Q: What does HSE06 give for SnPb3Cl8 (Cm) (remark: doubtful: it includes the strain energy of another functional's geometry)?
A: The alloy formation enthalpy from the P21/m parent compounds PbCl2 and SnCl2 is 2.941 meV per atom.

Q: What does TM give for monoclinic Cl8PbSn3 (No. 8) (remark: doubtful: it includes the strain energy of another functional's geometry)?
A: The alloy formation enthalpy from the P21/m parent compounds PbCl2 and SnCl2 is 2.344 meV per atom.